r²SCAN+rVV10 predicts that an unsupported (-101) nanosheet comprising 8 cationic layers of m-ZrO2 (P21/c) (with 3 × (O added as a peroxide) on each face per 35 Å² cell) (remark: not checked against measurements; the k-mesh can miss a band edge) has an electron affinity measured from the bulk EC to the mean of the two surface vacuum levels of 4.21 eV.
one-shot HSE06 on r²SCAN+rVV10 orbitals and geometries predicts that a free-standing (11-20) film of 10 cation layers cut from wurtzite (P63mc) ZnO (with 3 HF taken up on each face per 29 Å² cell) (remark: not checked against measurements; sensitive to the arrangement of H; the k-mesh can miss a band edge) has an electron affinity measured from the bulk EC to the mean of the two surface vacuum levels of 5.29 eV.
one-shot HSE06 on r²SCAN+rVV10 orbitals and geometries gives a free-standing HfO2 slab (parent phase: polar orthorhombic Pca21, orientation: (111), cation layers: 2) (polar axis c, bare) (remark: not checked against measurements; the k-mesh can miss a band edge) an EA (bulk band edge, positive polar face) of 1.44 eV and an electron affinity from the bulk CBM at the negative polar surface of 2.26 eV.
one-shot HSE06 on r²SCAN+rVV10 orbitals and geometries gives a free-standing (001) film of 6 cation layers cut from brookite (Pbca) TiO2 (indexed on a 9.2 × 5.4 × 5.1 Å cell, in-plane lattice relaxed, with areas as cut, bare) (remark: not checked against measurements; one-shot gaps come out too wide in this compound; the k-mesh can miss a band edge) an EA (average of both surfaces) of 3.89 eV and a calculated energy band gap (counting any surface states) of 4.35 eV.
one-shot HSE06 on r²SCAN+rVV10 orbitals and geometries predicts that a vacuum-separated Hf0.5Zr0.5O2 (101) slab containing 5 cation planes and constructed from the tetragonal structure (space group P42/nmc) (indexed on a 3.6 × 3.6 × 5.2 Å cell, Hf and Zr in alternate planes, with 1 × (O replaced by 2 Cl) on each face per 45 Å² cell) (remark: not checked against measurements; the k-mesh can miss a band edge) has an electron affinity measured from the bulk EC to the mean of the two surface vacuum levels of 3.40 eV.